Simulation summary

Formula; Symmetry; Theory; Mean energy of a set of vacancies with the RPA's correction [eV]
intermetallic TiPd2; I4/mmm, #139; r²SCAN with the RPA's correction; 1.83
hexagonal PbPt; -; r²SCAN with the RPA's correction; 1.41
intermetallic ScZr2Sn; P4/mmm, #123; r²SCAN with the RPA's correction; 1.85
intermetallic KPt5; P6/mmm, #191; r²SCAN with the RPA's correction; 1.27
MnP-type PdSi; -; r²SCAN with the RPA's correction; 1.00
MgAg2Au; I4/mmm; r²SCAN with the RPA's correction; 1.10
B2 AuSc; -; r²SCAN with the RPA's correction; 1.36
intermetallic TiRh4In3; I4/mmm, #139; r²SCAN with the RPA's correction; 1.57
B2 PdAl; Pm-3m; r²SCAN with the RPA's correction; 0.84
intermetallic CaAu; Pm-3m, #221; r²SCAN with the RPA's correction; 0.93
tetragonal Pt2Si; -; r²SCAN with the RPA's correction; 1.29
B2 PdSc; -; r²SCAN with the RPA's correction; 1.42
Dy4Cu3Ga; Im-3m; r²SCAN with the RPA's correction; 1.45
CsCl-type LiAu; Pm-3m; r²SCAN with the RPA's correction; 0.88
SrIr2Ge2 (strontium iridium germanide); I4/mmm, #139; r²SCAN with the RPA's correction; 1.91
BaPt5; P6/mmm; r²SCAN with the RPA's correction; 1.42
ordered W0.5Mo0.5; Cmmm, #65; r²SCAN with the RPA's correction; 3.73
B2 AgLi; -; r²SCAN with the RPA's correction; 0.76
Er3NiAl3Ge2 (erbium nickel aluminum germanide); P-62m, #189; r²SCAN with the RPA's correction; 1.46